Simulation summary

Compound & Symmetry & Method & Remark & Stiffness matrix element C11 [GPa] & Stiffness matrix element C12 [GPa] & Stiffness matrix element C13 [GPa] & Stiffness matrix element C33 [GPa] & Stiffness matrix element C44 [GPa] \\
\hline
InBN2 & R3m & PET-OMat-S (machine-learned potential) & - & -205.8 & 526.5 & 103.5 & 490.1 & 45.81 \\
AlIn₅Li₆ & P3m1 & SevenNet-0 (machine-learned potential) & - & 46.95 & 29.52 & 25.66 & 52.59 & 3.97 \\
Au₃BrCl₂ & I4/mmm & PET-OMAD-S (machine-learned potential) & doubtful: the cell is unstable against strain in DFT & 60.30 & 62.97 & 72.86 & 114.2 & -2.17 \\
Y4As2Te3 & P-6m2 & DFT-PBEsol & doubtful: the cell is unstable against strain in DFT & 60.45 & 82.77 & 21.19 & 98.20 & 10.73 \\